Simulation summary

| formula | symmetry | case | functional | remark | result | lab value |
|---|---|---|---|---|---|---|
| AgIn2BiSe2 | I-4m2 | - | GGA-PBEsol | - | lowest zone-centre optic mode frequency (negative when imaginary) 20.05 cm^-1 | - |
| MnRhCoGe | F-43m | - | PET-OMat-S (machine-learned potential) | without LO-TO splitting | maximum zone-center phonon frequency (no LO-TO splitting) 245 cm^-1 | - |
| As3SeS2Cl3 | P1 | P1 site ordering, fraction of unlike pairs = 33% | rVV10 | - | cell volume per atom 24.5 Å³/atom | - |
| BeMnS2 | I-42d | pressure: 1.5 GPa | HSE06 hybrid DFT | - | strong-absorption edge at α = 10 × 10⁴ cm⁻¹ 4.267 eV; optical reflectance for 589 nm light 16.32 %; n at 589 nm 2.356; imaginary refractive index (589 nm) 0.000; n at 193 nm 2.812; imaginary refractive index (193 nm) 0.694 | - |
| NpMn2 | Fd-3m | - | MACE-MPA-0 (machine-learned potential) | - | cell volume per atom 15.8 Å³/atom | - |
| Mg2Hg2S3Se | Cmm2 | - | B1WC | - | calculated electronic band gap 1.86 eV | - |
| Mn3Si | Pm-3n | AFM, alternating (111) planes | MS-B86bl | - | density of states N(E) averaged over approximately EF ± 0.2 eV 0.844 states/eV per atom; maximum atom-resolved spin moment 1.286 Bohr magnetons | Mn3Si (D0_3, Fm-3m): ordered moment = 1.72 μB (for Mn, 4.2 K, C site) |
| Zr4Cd | C2/m | - | DFT-LDA | - | density of states N(E) averaged over approximately EF ± 0.2 eV 1.080 states/eV per atom | - |
| ordered Mg0.125Cd0.875Te | I-42m | - | r2SCAN meta-GGA | - | lattice constant a 6.546 angstrom; c-axis lattice parameter 26.17 angstrom; density ρ 5.424 g/cm^3; mean nearest-neighbour (NN) spacing 2.825 angstrom | - |
| Cr6InSi | Pm-3 | under biaxial strain of +1% in the (001) plane | r2SCAN meta-GGA | - | density of states N(E) averaged over approximately EF ± 0.2 eV 0.637 states/eV per atom; E_strain 2.843 meV/atom; direction-averaged in-plane stress σip (positive for tension) 3.489 GPa | - |
| C2N2O6S2 | C2/c | pressure: 3 GPa | HSE06+D3(BJ) | - | cell volume per atom 11.3 Å³/atom | - |
| ordered In0.6Al0.4P0.6As0.4 | R3m | pressure: 4 GPa | r2SCAN meta-GGA | - | lattice constant a 4.036 angstrom; c-axis lattice parameter 49.66 angstrom; density ρ 4.559 g/cm^3; mean nearest-neighbour (NN) spacing 2.443 angstrom; shortest P nearest-neighbour distance 2.322 angstrom; maximum first-shell P–neighbour separation r_max 2.527 angstrom | - |
| Pb2Hg3SeTe4 | Immm | - | r2SCAN meta-GGA | - | cell volume per atom 30.0 Å³/atom | - |
| Rh4CoSi2 | R-3m | - | GGA-PBEsol | - | compression modulus 232 GPa | - |
| Sr2RuCuZn6 | C2/m | under biaxial strain of +1% in the (001) plane | HSE06 hybrid DFT | - | density of states N(E) averaged over approximately EF ± 0.2 eV 0.313 states/eV per atom; E_strain 0.717 meV/atom; direction-averaged in-plane stress σip (positive for tension) 0.557 GPa | - |
| wurtzite HgSe | - | - | optB88-vdW | - | ΔE relative to the B1 phase -60.93 meV/atom | - |
| PbBi2S4 | R-3m | under biaxial strain of -2% in the (0001) plane | r2SCAN+rVV10 | - | relative change in the (0001) interplanar spacing 2.118 % | - |
| Sr2CdZnO2Se2 | P3m1 | on the lattice of Sr2CdZnO2S2 | HSE06 hybrid DFT | - | elastic tensor component C13 59.52 GPa; elastic tensor component C33 100.0 GPa; elastic tensor component C44 33.79 GPa; ν_VRH 0.334; longitudinal wave velocity of the polycrystalline aggregate 4.667 km s⁻¹; transverse elastic wave velocity in the polycrystal 2.330 km s⁻¹ | - |
| CdCr2VO6 | R3 | - | mTASK | doubtful: the run may have ended in a false, metastable or unconverged electronic or spin state | density of states N(E) averaged over approximately EF ± 0.2 eV 0.392 states/eV per atom; spin polarisation in the vicinity of the Fermi level 100 % | - |
| ordered Mg0.5Zn0.5SnTe2 | P2/m | - | GGA-PBEsol | - | cell volume per atom 27.6 Å³/atom | - |
| Ca4AgPd3Zn2 | C2 | - | GGA-PBEsol | - | cell volume per atom 21.2 Å³/atom | - |
| ScBiS3 | R3c | under biaxial strain of -2% in the (0001) plane | PET-OMAD-S (machine-learned potential) | - | cell volume per atom 23.0 Å³/atom | - |
| Ca3TeO6 | R-3 | - | r2SCAN meta-GGA | - | ΔEf -2.64 eV/atom | - |
| MgAlBr6 | Fm-3m | - | MACE-MPA-0 (machine-learned potential) | - | ΔEf -1.02 eV/atom | - |
| Ca2YS3 | P-3m1 | - | MACE-MPA-0 (machine-learned potential) | without LO-TO splitting | maximum zone-center phonon frequency (no LO-TO splitting) 271 cm^-1 | - |
| FeCu3 | I4/mmm | - | HSE06 hybrid DFT | without LO-TO splitting | maximum zone-center phonon frequency (no LO-TO splitting) 236 cm^-1 | - |
| Sr4Zn3Si | Pmm2 | - | optPBE-vdW | - | ΔEf -0.31 eV/atom | - |
| Cs3NbO4 | Imm2 | under biaxial strain of -0.75% in the (001) plane | HSE06 hybrid DFT | doubtful | hole effective mass mh* harmonically averaged over directions 4.830 m0 | - |
| CO2 | Pnma | at 1 GPa | r2SCAN+D3(BJ) | - | lowest zone-centre optic mode frequency (negative when imaginary) 53.06 cm^-1 | - |
| ZnIn5 | Cmmm | - | r2SCAN meta-GGA | - | density of states N(E) averaged over approximately EF ± 0.2 eV 0.393 states/eV per atom | - |
| C4H4O2 | P2_1 | pressure: 0.5 GPa | r2SCAN+D3(BJ) | - | electron effective mass 1.73 m0 | - |
| CrCoF6 | R-3 | - | SevenNet-0 (machine-learned potential) | without LO-TO splitting | maximum zone-center phonon frequency (no LO-TO splitting) 362 cm^-1 | - |